| Formula | Space group | Case | Functional | Remark | Result |
|---|---|---|---|---|---|
| Sc3AlO | Pm-3m, cubic | substitutional Ge on the Al site, on 1 of 8 sublattice sites | HISS | - | density of states within about 0.4 eV of the Fermi level 0.597 states/eV per atom |
| Mn3Co3Ni4 | P4mm, tetragonal | substitutional Au on the Ni site (site 4 of 4), with 12.5% gold | PBEsol | - | density of states within about 0.4 eV of the Fermi level 1.404 states/eV per atom; spin polarisation near the Fermi level -0.09 %; net spin moment of the cell 21.5 μB; largest spin moment on one atom 1.801 μB |
| D019 Ti3In | - | substitutional Na on the Ti site, with 16.7% sodium | r2SCAN+rVV10 | - | density of states within about 0.4 eV of the Fermi level 1.222 states/eV per atom |
| HfZr7N8 | P-6m2 | - | r2SCAN+SOC | - | density of states within about 0.4 eV of the Fermi level 0.258 states/eV per atom |
| CaLaSe2 | P4/mmm | - | LDA (VWN) | - | density of states within about 0.4 eV of the Fermi level 0.394 states/eV per atom |
| La8As3P3N | R-3m, rhombohedral | substitutional Se on the P site, on 1 of 6 sublattice sites | r2SCAN | - | density of states within about 0.4 eV of the Fermi level 0.569 states/eV per atom |
| TiO | P-62m, hexagonal | substitutional Pb on the Ti site (3-fold site), on 1 of 18 sublattice sites | PBEsol | - | density of states within about 0.4 eV of the Fermi level 0.226 states/eV per atom |
| Ta2Au | Fmmm | Zr substituting for Ta, 12.5% Zr | OFR2 | - | density of states within about 0.4 eV of the Fermi level 0.749 states/eV per atom |
| Sr2Au3Ga | Pmm2, orthorhombic | neutral Au-on-Ga antisite defect, 24-atom host supercell | mBEEF | - | density of states within about 0.4 eV of the Fermi level 0.480 states/eV per atom |
| Ca2Mg3Pd | R-3m | - | r2SCAN+rVV10 | - | density of states within about 0.4 eV of the Fermi level 0.580 states/eV per atom |
| La5PSe4 | I4/mmm, tetragonal | neutral La monovacancy (next to 1 P and 5 Se), 30-atom host supercell | LDA | - | density of states within about 0.4 eV of the Fermi level 0.402 states/eV per atom |
| Mg5In4Ga | P4/mmm, tetragonal | neutral In monovacancy (site 2 of 2), 40-atom host supercell | SOGGA | doubtful | density of states within about 0.4 eV of the Fermi level 0.391 states/eV per atom |
| HfZrRuSi2 | C2/m, monoclinic | - | HSE06 | - | density of states within about 0.4 eV of the Fermi level 0.313 states/eV per atom |
| fcc Pd | - | substitutional Nb atom, on 1 of 27 sublattice sites | AM05 | - | density of states within about 0.4 eV of the Fermi level 1.440 states/eV per atom |
| Ru5Ni3 | P-6m2 | - | r2SCAN | - | density of states within about 0.4 eV of the Fermi level 1.149 states/eV per atom |
| Hf5Ge3 | P63/mcm, hexagonal | substitutional W on the Ge site, on 1 of 12 sublattice sites | BEEF-vdW | - | density of states within about 0.4 eV of the Fermi level 0.585 states/eV per atom |
| Sn3GeSi10 | Cm | - | r2SCAN | - | density of states within about 0.4 eV of the Fermi level 0.084 states/eV per atom |
| ScIr6Si4 | P-6m2 | neutral Ir vacancy (11-fold site), 33-atom cell | r2SCAN | - | density of states within about 0.4 eV of the Fermi level 0.324 states/eV per atom |
| Zr5In3 | P63/mcm, hexagonal | neutral Zr monovacancy (8-fold site), 32-atom host supercell | rMS-RPBEl | - | density of states within about 0.4 eV of the Fermi level 1.080 states/eV per atom |
| LiTi3O6 | R3 | neutral Li-on-Ti antisite (site 3 of 3), 40-atom cell | HSE06 | - | density of states within about 0.4 eV of the Fermi level 0.096 states/eV per atom; spin polarisation near the Fermi level 76.61 %; net spin moment of the cell 1 μB; largest spin moment on one atom 0.146 μB |
| TiTaNb3 | P-1, triclinic | neutral Ti monovacancy, 30-atom host supercell | r2SCAN+SOC | - | density of states within about 0.4 eV of the Fermi level 1.334 states/eV per atom |
| Sc2Rh4Pt2B | I4/mmm, tetragonal | neutral Pt monovacancy, 36-atom host supercell | r2SCAN+SOC | - | density of states within about 0.4 eV of the Fermi level 0.652 states/eV per atom |
| Nb3V2C2N3 | P3m1, trigonal | - | PBEsol | - | density of states within about 0.4 eV of the Fermi level 0.517 states/eV per atom |
| Ag2Sn | P-62m, hexagonal | neutral Ag monovacancy (13-fold site), 27-atom host supercell | LDA | - | density of states within about 0.4 eV of the Fermi level 0.322 states/eV per atom |
| Hf3Zr3CN3 | P1, triclinic | substitutional Ti on the Zr site (next to 2 C and 4 N), on 1 of 9 sublattice sites | BEEF-vdW | - | density of states within about 0.4 eV of the Fermi level 0.579 states/eV per atom |
| MoNi5 | P-62m, hexagonal | - | r2SCAN+SOC | - | density of states within about 0.4 eV of the Fermi level 1.092 states/eV per atom |
| Ru5Rh | C2/m | neutral Ru vacancy (site 3 of 5), 36-atom cell | PBEsol | - | density of states within about 0.4 eV of the Fermi level 0.914 states/eV per atom |
| UCoAs2 | P4/nmm | La substituting for U, 1 in 8 | BEEF-vdW | - | density of states within about 0.4 eV of the Fermi level 1.272 states/eV per atom; spin polarisation near the Fermi level 51.99 %; net spin moment of the cell 16.37 μB; largest spin moment on one atom 1.652 μB |
| Mg2B | P-3m1 | - | rSCAN | - | density of states within about 0.4 eV of the Fermi level 0.268 states/eV per atom |
| Zr2RuGa8 | P4/mmm, tetragonal | neutral Ru monovacancy, 44-atom host supercell | HSE06 | - | density of states within about 0.4 eV of the Fermi level 0.329 states/eV per atom |
| NbRh | P4/mmm, tetragonal | substitutional Co on the Nb site, on 1 of 16 sublattice sites | HSE12 | - | density of states within about 0.4 eV of the Fermi level 0.464 states/eV per atom |
| Ti2ZrMoSe3S5 | Cm | - | r2SCAN+rVV10 | - | density of states within about 0.4 eV of the Fermi level 0.305 states/eV per atom; spin polarisation near the Fermi level 65.49 %; largest spin moment on one atom 1.398 μB; energy of mixing from Ti2ZrMoSe8 and Ti2ZrMoS8 in the C2/m structure 0.071 meV/atom |